{"formula": "Li2 Se4 Sn1 Th1", "sg": "#10", "xc": "SCAN", "remark": "doubtful", "hole mass (harmonic mean over directions) [m_e]": 0.570}
{"formula": "Ca1 O6 Sc2 Sn1", "sg": "#146", "xc": "DFT (PBEsol)", "hole mass (harmonic mean over directions) [m_e]": 2.617, "shear modulus (Hill average) [GPa]": 70.66, "Young's modulus (Hill average) [GPa]": 184.5, "elastic constant C11 [GPa]": 278.2, "elastic constant C12 [GPa]": 135.6}
{"formula": "Pb6 Se7 Zn1", "sg": "#139", "xc": "DFT (r2SCAN)", "remark": "doubtful", "hole mass (harmonic mean over directions) [m_e]": 0.265}
{"formula": "Ca2 S2 Se3 Te1 Zn4", "sg": "#5", "xc": "GLLB-SC", "hole mass (harmonic mean over directions) [m_e]": 1.083}
{"formula": "Cr1 In1 Li2 O4", "sg": "#12", "xc": "DFT (PBEsol)", "hole mass (harmonic mean over directions) [m_e]": 3.165, "highest zone-centre vibration of the computed cell [cm⁻¹]": 604.4, "largest spin moment on one atom [μB]": 2.482}
{"formula": "Ca2 O7 P2", "sg": "#12", "xc": "DFT (r2SCAN)", "hole mass (harmonic mean over directions) [m_e]": 2.538}
{"formula": "Au1 O2 Rh1", "sg": "#194", "xc": "r2SCAN+rVV10", "hole mass (harmonic mean over directions) [m_e]": 4.100}
{"formula": "Bi1 Cd2 O6 Sc1", "sg": "#146", "xc": "DFT (PBEsol)", "hole mass (harmonic mean over directions) [m_e]": 2.534, "shear modulus (Hill average) [GPa]": 62.13, "Young's modulus (Hill average) [GPa]": 163.4, "elastic constant C11 [GPa]": 261.1, "elastic constant C12 [GPa]": 132.0}
{"formula": "GaAl3P3Sb", "sg": "Pmm2", "xc": "optB88-vdW", "remark": "doubtful", "hole mass (harmonic mean over directions) [m_e]": 0.377}
{"formula": "K1 La1 Se2", "sg": "#166", "case": "in the unit cell of RbLaSe2", "xc": "DFT (PBEsol)", "hole mass (harmonic mean over directions) [m_e]": 0.626}
{"formula": "Al1 Ga2 N5 Sc2", "sg": "#160", "xc": "DFT (r2SCAN)", "hole mass (harmonic mean over directions) [m_e]": 0.691}
{"formula": "Ge1 Mg6 O8", "sg": "#225", "xc": "WC", "hole mass (harmonic mean over directions) [m_e]": 1.130}
{"formula": "Al1 N4 P1 Zn2", "sg": "#82", "xc": "optB86b-vdW+U", "hole mass (harmonic mean over directions) [m_e]": 1.218}
{"formula": "Ag1 In1 S3 Zn1", "sg": "#8", "xc": "r2SCAN+D4", "remark": "doubtful", "hole mass (harmonic mean over directions) [m_e]": 1.095}
{"formula": "Rb2NaLiBr4", "sg": "P4mm", "xc": "DFT (PBEsol)", "hole mass (harmonic mean over directions) [m_e]": 0.928, "highest zone-centre vibration of the computed cell [cm⁻¹]": 330.9}
{"formula": "Ag2 Pb1 S2 Se2 Zr1", "sg": "#5", "xc": "DFT (r2SCAN)", "hole mass (harmonic mean over directions) [m_e]": 0.481, "shear modulus (Hill average) [GPa]": 6.16, "Young's modulus (Hill average) [GPa]": 17.04, "Poisson's ratio (Hill average)": 0.383, "longitudinal speed of sound in a polycrystal [km/s]": 2.360}
{"formula": "Cs3 O4 V1", "sg": "#44", "xc": "DFT (r2SCAN)", "remark": "doubtful", "hole mass (harmonic mean over directions) [m_e]": 4.363}
{"formula": "Sc2 Se4 Sn1", "sg": "#227", "xc": "DFT (PBEsol)", "hole mass (harmonic mean over directions) [m_e]": 0.391, "shear modulus (Hill average) [GPa]": 6.50, "Young's modulus (Hill average) [GPa]": 18.74, "elastic constant C11 [GPa]": 61.37, "elastic constant C12 [GPa]": 49.49}
{"formula": "Li6 O1 Te2", "sg": "#164", "xc": "DFT (PBEsol)", "hole mass (harmonic mean over directions) [m_e]": 0.433, "shear modulus (Hill average) [GPa]": 22.36, "Young's modulus (Hill average) [GPa]": 55.63, "elastic constant C11 [GPa]": 74.16, "elastic constant C12 [GPa]": 23.44}
{"formula": "In2 N5 Sc2 Y1", "sg": "#8", "xc": "rMS-RPBEl", "hole mass (harmonic mean over directions) [m_e]": 0.686}
{"formula": "O4 Sb2 Sr1", "sg": "#12", "xc": "rVV10", "hole mass (harmonic mean over directions) [m_e]": 1.579, "shear modulus (Hill average) [GPa]": 16.54, "Young's modulus (Hill average) [GPa]": 41.34, "Poisson's ratio (Hill average)": 0.250}
{"formula": "Ag2CdGeS2Se2", "sg": "C2", "xc": "DFT (r2SCAN)", "hole mass (harmonic mean over directions) [m_e]": 0.292, "highest zone-centre vibration of the computed cell [cm⁻¹]": 360.3}
{"formula": "Cd1 Cs1 O4 Rb1 Zr1", "sg": "#82", "xc": "r2SCAN+D3(BJ)", "remark": "doubtful", "hole mass (harmonic mean over directions) [m_e]": 2.788}
{"formula": "Ga1 In1 S2 Se1", "sg": "#36", "xc": "r2SCAN+rVV10", "hole mass (harmonic mean over directions) [m_e]": 0.825}
{"formula": "Be1 Cd3 Se1 Te3", "sg": "#8", "xc": "DFT (r2SCAN)", "hole mass (harmonic mean over directions) [m_e]": 0.312}
{"formula": "Ag1 Se4 Si1 Tl1", "sg": "#82", "xc": "WC", "remark": "doubtful: the gap is so narrow that the bands may be inverted", "hole mass (harmonic mean over directions) [m_e]": 0.160}
{"formula": "Ba1 O6 Se1 Sn1", "sg": "#149", "xc": "DFT (r2SCAN)", "remark": "doubtful", "hole mass (harmonic mean over directions) [m_e]": 6.801}
{"formula": "Cd1 Pb4 Se5", "sg": "#166", "xc": "DFT (PBEsol)", "remark": "doubtful: the gap is so narrow that the bands may be inverted", "hole mass (harmonic mean over directions) [m_e]": 0.162}
{"formula": "Al3 As1 N1 P1", "sg": "#44", "xc": "DFT (r2SCAN)", "remark": "doubtful", "hole mass (harmonic mean over directions) [m_e]": 0.370}
{"formula": "H6 Hg1 Ru1 Sr1", "sg": "#160", "xc": "AM05", "hole mass (harmonic mean over directions) [m_e]": 4.000, "shear modulus (Hill average) [GPa]": 21.60, "Young's modulus (Hill average) [GPa]": 54.63, "elastic constant C11 [GPa]": 112.2, "elastic constant C12 [GPa]": 30.42}
{"formula": "I3 In2 Na1", "sg": "#71", "xc": "DFT (r2SCAN)", "hole mass (harmonic mean over directions) [m_e]": 0.464}
{"formula": "Al1 K1 Te2", "sg": "#122", "xc": "DFT-LDA", "hole mass (harmonic mean over directions) [m_e]": 0.429}